Calculated properties

formula & case & theory & remark & log10 uptake rate on Ru(0001) minus log10 uptake rate on SiOCH at 150 °C & log10 uptake rate on Ru(0001) minus log10 uptake rate on SiOCH at 250 °C & log10 uptake rate on Ru(0001) minus log10 uptake rate on SiOCH at 350 °C \\
\hline
bare Ru(0001) versus methylated amorphous SiO2 (a model of SiOCH), with 2.8 Si-CH3 and 1.4 OH per nm² & initial uptake of RuO4 after the inhibitor trimethylamine (100 Pa; a full layer wherever it stays), precursor supplied at 10 Pa & transition-state theory on rev-vdW-DF2//r2SCAN+rVV10 (no better than guessing on published processes) & this method missed its lab check on sticking probabilities; first steps on ideal surfaces, not a film's selectivity; one patch of a glass that a learned potential made; the slab may have a lower form; this approach missed its lab check on selectivity; uptake on Ru(0001) may be too high; uptake on SiOCH may be too low & 13.8 & 11.9 & 10.6 \\